orthorhombic CsMn2V2O7Cl [No. 28] was studied in r2SCAN+U shifted to the HSE06 gap, where its refractive index at 589 nm (along a) equals 1.99, its refractive index at 589 nm (along b) equals 2.05 and its refractive index at 589 nm (along c) equals 2.06.
tetragonal RbNiPS4 [No. 140] was studied in r2SCAN+rVV10 shifted to the HSE06 gap, where its refractive index at 589 nm (across c) equals 1.92 and its refractive index at 589 nm (along c) equals 2.33.
orthorhombic PdO2 [No. 58] was studied in r2SCAN shifted to the HSE06 gap, where its refractive index at 589 nm (along a) equals 7.27, its refractive index at 589 nm (along b) equals 8.09 and its refractive index at 589 nm (along c) equals 8.18.
Within r2SCAN shifted to the HSE06 gap, orthorhombic NaAg2(HF2)F2 [No. 42] is found to have a refractive index at 589 nm (along a) of 1.64, a refractive index at 589 nm (along b) of 1.54 and a refractive index at 589 nm (along c) of 1.61.
Within r2SCAN+rVV10 shifted to the HSE06 gap, tetragonal Sr4BiSbO [No. 107] is found to have a refractive index at 589 nm (across c) of 3.34 and a refractive index at 589 nm (along c) of 3.22.
triclinic PdVF6 [No. 2] was studied in r2SCAN+U shifted to the HSE06 gap, where its refractive index at 589 nm (at 51° from a) equals 1.82, its refractive index at 589 nm (at 21° from b) equals 1.87 and its refractive index at 589 nm (at 15° from c) equals 1.92.
monoclinic Ta2VS6 [No. 8] was studied in r2SCAN+rVV10 shifted to the HSE06 gap, where its refractive index at 589 nm (perpendicular to the ab plane) equals 2.68, its refractive index at 589 nm (at 31° from b) equals 3.08 and its refractive index at 589 nm (at 31° from a) equals 3.31.
Within r2SCAN+rVV10 shifted to the HSE06 gap, hexagonal LaCmCl6 [No. 174] is found to have a refractive index at 589 nm (across c) of 1.91 and a refractive index at 589 nm (along c) of 1.95.
orthorhombic CaAg2GeSe4 [No. 23] was studied in r2SCAN+rVV10 shifted to the HSE06 gap, where its refractive index at 589 nm (along a) equals 3.17, its refractive index at 589 nm (along b) equals 2.80 and its refractive index at 589 nm (along c) equals 3.22.
ZrTiS4 [P2/m] was studied in r2SCAN+rVV10 shifted to the HSE06 gap, where its refractive index at 589 nm (along c) equals 3.64, its refractive index at 589 nm (along b) equals 4.26 and its refractive index at 589 nm (along a) equals 4.28.
monoclinic SnSbBS4 [No. 4] was studied in r2SCAN+rVV10 shifted to the HSE06 gap, where its refractive index at 589 nm (perpendicular to the ab plane) equals 2.82, its refractive index at 589 nm (along a) equals 2.99 and its refractive index at 589 nm (along b) equals 3.36.
monoclinic Ca3MgBr6Cl2 [No. 12] was studied in r2SCAN+rVV10 shifted to the HSE06 gap, where its refractive index at 589 nm (at 25° from c) equals 1.79, its refractive index at 589 nm (along b) equals 1.81 and its refractive index at 589 nm (at 22° from a) equals 1.81.
monoclinic C7H7NO6Zn [No. 15] was studied in r2SCAN+rVV10 shifted to the HSE06 gap, where its refractive index at 589 nm (perpendicular to the ab plane) equals 1.52, its refractive index at 589 nm (along a) equals 1.86 and its refractive index at 589 nm (along b) equals 1.86.
Within r2SCAN+rVV10 shifted to the HSE06 gap, orthorhombic Cs2MgGeS4 [No. 70] is found to have a refractive index at 589 nm (along a) of 2.03, a refractive index at 589 nm (along b) of 1.97 and a refractive index at 589 nm (along c) of 1.96.
monoclinic Sr3Pm2UP6 [No. 12] was studied in r2SCAN+rVV10 shifted to the HSE06 gap, where its refractive index at 589 nm (perpendicular to the ab plane) equals 3.19, its refractive index at 589 nm (along a) equals 4.13 and its refractive index at 589 nm (along b) equals 4.18.
Within r2SCAN+rVV10 shifted to the HSE06 gap, orthorhombic Rb2NaAgSe2 [No. 72] is found to have a refractive index at 589 nm (along a) of 2.31, a refractive index at 589 nm (along b) of 2.30 and a refractive index at 589 nm (along c) of 2.35.
Within r2SCAN+rVV10 shifted to the HSE06 gap, monoclinic C6H14O [No. 12] is found to have a refractive index at 589 nm (along b) of 1.54, a refractive index at 589 nm (at 35° from c) of 1.55 and a refractive index at 589 nm (at 24° from a) of 1.57.
ErHBr2 [R3m] was studied in r2SCAN+rVV10 shifted to the HSE06 gap, where its refractive index at 589 nm (across c) equals 2.17 and its refractive index at 589 nm (along c) equals 2.09.
Within r2SCAN+rVV10 shifted to the HSE06 gap, hexagonal WMoSeS3 [No. 187] is found to have a refractive index at 589 nm (across c) of 4.92 and a refractive index at 589 nm (along c) of 3.17.
Within r2SCAN shifted to the HSE06 gap + SOC, tetragonal ZnInGaTe4 [No. 82] is found to have a refractive index at 589 nm (across c) of 3.63 and a refractive index at 589 nm (along c) of 3.50.
monoclinic CaZrGeO5 [No. 15] was studied in r2SCAN shifted to the HSE06 gap, where its refractive index at 589 nm (nearly perpendicular to the bc plane) equals 1.84, its refractive index at 589 nm (along b) equals 1.87 and its refractive index at 589 nm (at 4° from c) equals 1.90.
Within r2SCAN+rVV10 shifted to the HSE06 gap, Ca(NH3BH3)2(BH4)2 [Aea2] is found to have a refractive index at 589 nm (along a) of 1.63, a refractive index at 589 nm (along b) of 1.62 and a refractive index at 589 nm (along c) of 1.65.
When PbS (Fm-3m) is measured, the refractive index is 3.91 (average index) and the refractive index is 3.91. Within r2SCAN shifted to the HSE06 gap + SOC, orthorhombic PbS [No. 63] is found to have a refractive index at 589 nm (along a) of 4.65, a refractive index at 589 nm (along b) of 3.96 and a refractive index at 589 nm (along c) of 4.89.
monoclinic MnNpBr5 [No. 15] was studied in r2SCAN+U+rVV10 shifted to the HSE06 gap, where its refractive index at 589 nm (at 9° from a) equals 1.80, its refractive index at 589 nm (along b) equals 1.82 and its refractive index at 589 nm (nearly perpendicular to the ab plane) equals 1.87.